DFT results

- alpha-cristobalite SiO<sub>2</sub> (101) surface carrying 4.9 × 10¹⁴ single silanols/cm², band of the O-H stretch of OH bonded to Hf (the 2nd highest in wavenumber of 3 such; one mode per cell) at the reacting site before the step Hf-O-H* + TiCl4 → Hf-O-TiCl3* + HCl (earlier: HfCl4 binds at O-H and loses Cl as HCl, then H2O replaces the grafted group's Cl with OH, releasing HCl (three times)), lateral cell size 1.6 nm²: rev-vdW-DF2 (remark: such values missed their lab check in r2SCAN+rVV10) harmonic vibrational wavenumber ν̃ 3728 1/cm